DFT results

According to Eliashberg theory (on r²SCAN's linear response, with PBEsol's spin-orbit correction), trigonal Sn2TlSbTe2 (P-3m1) (spin-orbit: if heavy) has a T_c from the isotropic Eliashberg equations using r2SCAN with any SOC correction applied of 5.5 K, an anisotropic Eliashberg Tc with the r2SCAN functional (incl. SOC correction, if any) of 5.6 K, an electron-phonon coupling strength from r²SCAN with any correction for spin-orbit interaction of 1.06, a r2SCAN logarithmically averaged phonon energy ħω_log, with the spin-orbit coupling correction if any of 7.2 meV, an electronic heat capacity coefficient calculated with r2SCAN, after any correction for spin-orbit interaction of 16.34 mJ/(mol K²) and an intrinsic London penetration depth from r²SCAN, with any correction for spin-orbit coupling of 81 nm. At the DFT (r2SCAN) level, SnGe (R-3m) shows an atomic volume of 29 Å3/atom. According to DFT (r2SCAN), the (111) surface of PtZn3 (Pm-3m) has a surface formation energy of 1.0 J/m2. At the DFT (r2SCAN) level, Sb5Te4 (P-3m1) shows an atomic volume of 32 Å3/atom. According to DFT (r2SCAN), half-Heusler CoHfSb (F-43m) has a bulk modulus B_0 of 153 GPa. According to DFT (r2SCAN), tetragonal titanium molybdenum gallium hydride Ti5MoGa2H2 (P4/mmm) has a formation enthalpy of -0.4 eV per atom. According to DFT (r2SCAN), the (110) surface of WMoSi4 (P4/mmm) has an E_vac − E_F of 4.2 eV. At the G0W0@r²SCAN level, monoclinic BaTeF6 (P2_1) (gap: G0W0) shows a minimum vertical gap from one-shot GW before the excitonic correction of 7.89 eV. According to derived from AMSET without the carriers' screening of phonons (r²SCAN's bands fitted to HSE06's, with spin-orbit coupling), and from the phonons' Boltzmann equation (r²SCAN), rhombohedral In6TeO12 (R-3) (temperature: 300) has a dimensionless figure of merit at 900 K, optimised over electron concentration, with the phonon thermal conductivity scaled from 300 K of 0.11. At the vdW-DF3-opt2 level, orthorhombic Pd2Rb4PoSe2S (Pmm2) shows a calculated direct band gap of 0.98 eV. When YNbO4 (C2/c) is measured, the density is 5.52 g/cm³. At the r²SCAN+rVV10 level, YNbO4 (P2/c) shows a ρ of 5.62 g/cc, an energy relative to competing phases of -115 meV atom⁻¹ and an atomization energy per atom of 7.27 eV per atom. At the DFT (r2SCAN) level, orthorhombic GeSi2O6 (P2_12_12_1) shows a shear elastic modulus of 35 GPa and an elastic modulus of 62 GPa. According to r²SCAN+U, monoclinic lanthanum rhodium tungsten oxide LaRhWO6 (C2/m) has a ρ of 7.34 g/cc and an energy relative to competing phases of 59 meV atom⁻¹. According to hybrid DFT (HSE06), rhombohedral ordered TlGa1.5Al1.5Te5 (R32) has a calculated E_g of 1.4 eV. According to r²SCAN+rVV10, a (22-1) slab of monoclinic C5H8ON2F4 (C2/c) has a surface formation energy of 0.2 J/m2. At the Boltzmann equation in r²SCAN level, monoclinic silver zinc gallium sulfide AgZnGaS3 (Cm) shows a directionally averaged lattice thermal conductivity κ_L at 300 K from the r2SCAN phonon BTE of 3.15 W/(m·K), a 300 K lattice thermal conductivity (LTC) in the lowest-κ direction from r2SCAN Boltzmann transport calculations of 2.58 W/(m·K), a lattice thermal conductivity anisotropy ratio κ_max/κ_min at 300 K (BTE, r2SCAN) of 1.44, an average phonon linewidth-to-frequency ratio at 300 K from the Boltzmann transport equation with r2SCAN of 2.76 % and a coherence fraction κ_C/(κ_P + κ_C) at 300 K from r2SCAN BTE calculations of 2.78 %. According to Boltzmann equation in r²SCAN+rVV10, rhombohedral bismuth scandium sulfide BiScS3 (R3m) (temperature: 300) has a directionally averaged lattice thermal conductivity κ_L at 300 K from the r2SCAN phonon BTE of 4.14 W/(m·K), a lattice thermal conductivity along the least conductive direction at 300 K (dispersion-corrected r2SCAN) of 1.69 W/(m·K), a lattice thermal conductivity anisotropy ratio κ_max/κ_min at 300 K (BTE, r2SCAN) of 3.18, a mean relative phonon linewidth at 300 K (dispersion-corrected r2SCAN) of 2.2 % and a coherence fraction κ_C/(κ_P + κ_C) at 300 K from r2SCAN BTE calculations of 3.00 %. At the r²SCAN+rVV10 level, monoclinic Ca2O2F2 (C2/m) shows a shear elastic modulus of 32 GPa and an elastic modulus of 86 GPa. At the at 0 K, r²SCAN+rVV10 level, monoclinic AgAsS2 (Cc) shows a largest clamped electro-optic coefficient of 46.33 pm/V, a largest product of refractive index cubed and clamped Pockels coefficient of 1989.5 pm/V and a best-direction ratio of clamped n³r to the dielectric constant along the field of 85.68 pm/V. At the hybrid DFT (HSE06) level, hexagonal lithium iridium molybdenum oxide LiIrMo3O8 (P6_3mc) (temperature: 300) shows a component of the lattice thermal conductivity tensor along c at 300 K (DFT-HSE06, BTE) of 23.68 W/(m·K). At the HSE06+D3 level, rhombohedral tungsten ditelluride (R3m) shows a net magnetic moment μ of 0.0 μB/atom. At the DFT (r2SCAN) level, monoclinic BeAg2SiO4 (Pc) shows an atomic volume of 11 Å3/atom. At the DFT (r2SCAN) level, a (001) slab of tetragonal Mg5In2Ga intermetallic (I4/mcm) shows an E_vac − E_F of 3.8 eV. At the DFT (r2SCAN) level, cubic ordered Mg0.75Hg0.25Se (P-43m) shows a ρ of 4.54 g/cc, an energy relative to competing phases of 12 meV atom⁻¹ and an atomization energy per atom of 3.12 eV per atom. According to DFT (r2SCAN), tetragonal magnesium cobalt phosphide MgCo2P2 (I4/mmm) (remark: the magnetic order is undecided) has a net magnetic moment μ of 0.0 μB/atom. At the DFT (PBEsol) level, orthorhombic AlCr6Si2B6 (Cmmm) shows an atomic volume of 9 Å3/atom. At the DFT (PBEsol) level, MnIrP8 (C2/c) shows an atomic volume of 15 Å3/atom. According to DD-r²SCANH with spin-orbit coupling, ZnGa2GeN4 (Pc) has a DD-r2SCANH minimum direct gap minus fundamental gap of 0.00 eV. At the a thermal average over PBEsol's bands (fitted to HSE06's) level, 1T-hafnium disulfide (P-3m1) (carriers: electrons) shows an electron conductivity mass m*_c from the HSE06 band structure of 0.630 m_e. At the DFT (r2SCAN) level, a (10-12) slab of hexagonal molybdenum osmium boride MoOs4B5 (P-6m2) shows a surface formation energy of 3.3 J/m2. At the DFT (r2SCAN) level, orthorhombic tantalum chromium nickel boride TaCrNiB2 (Imm2) shows an atomic volume of 10 Å3/atom. At the r²SCAN+U level, NaVO2 (R-3m) shows an atomic volume of 10 Å3/atom.